1. NbBrCl [R-3, rhombohedral]: HSE06+D3 computed minimum vertical gap between the valence and conduction bands 0.85 eV, D_calc 5.13 g/cm^3, energy relative to the most stable decomposition products 95 meV/atom
2. Os3Ge on Os(0001) at 100 °C and −2% strain: PBE center of the d band -1.82 eV, lowest exchange energy Eex with the second layer 1.88 eV, E_ads(CO) -1.81 eV, θ_CO 0.50 ML
3. AlSbO4 [I41md]: r2SCAN+rVV10 bulk modulus 227 GPa
4. (10-10) CaNi3Cu2 surface [P6/mmm, hexagonal]: PET-MAD (on structures that it relaxed, not DFT) MLIP activation barrier Ea for N2 dissociation from the gas phase at MLIP-optimized geometries 1.02 eV, dissociation barrier of adsorbed N2 (MLIP, on MLIP-relaxed structures) 2.87 eV
5. (101) BaAl4 surface [I4/mmm, tetragonal]: r²SCAN γ_surf 0.89 J/m2
6. 1.06 µm InP region doped to a level of 3 × 10¹⁶ per cm³: GGA-PBEsol mixing enthalpy ΔH_mix relative to the binaries 0.0 meV/atom
7. PbBi2O6 [P-31m]: DD-r2SCANH with spin-orbit coupling excess of the smallest direct bandgap over the fundamental bandgap at the DD-r2SCANH level 0.56 eV
8. MnFeCo4Ge2 [P4/mmm], (100) surface: RPBE O adsorption energy (RPBE) -0.31 eV